[ωB97X-D3(BJ)] gaseous Rh(Me-amd)(CO), name: carbonyl(N,N'-dimethylacetamidinato)rhodium: shortest distance from the central rhodium atom to a ligand nitrogen atom = 1.986 Å, max. central atom-ligand distance d(Rh-N) = 2.099 Å, Rh(center)–C(ligand) distance = 1.842 Å, C-Rh-N bond angle (min.) = 99 °, widest angle at rhodium between Rh–C and Rh–N bonds = 164 °, N-Rh-N bond angle = 65 °